Simulation summary

Calculations on the reaction Al(CH3)2* + F* + Al(CH3)3(g) → Al(CH3)3* + AlF(CH3)2(g) at a top Al atom (originally bonded to 4 F and 2 O) on amorphous-phase AlOF (restructured surface, 1.39 nm² supercell) with rev-vdW-DF2//r2SCAN+rVV10 (remark: not checked against measurements; a state may be metastable; one site of one small amorphous model) yield a reaction energy of the ligand's uptake of 1.29 eV. Calculations on the point defect As_Si in β-trisilicon tetranitride (charge 0, spin 1/2, about Cs symmetry, nucleus: Si with 4 N at 1.72 to 1.74 Å, 5.87 Å from the atom with the most spin, mean of 2 alike) with hybrid DFT (HSE06) (remark: this charge is never the stable one; the isotropic part lacks core polarization) yield a principal ²⁹Si hyperfine value (smallest in size) of -9.72 MHz, a principal ²⁹Si hyperfine value (middle in size) of -9.75 MHz and a principal ²⁹Si hyperfine value (largest in size) of -11.7 MHz.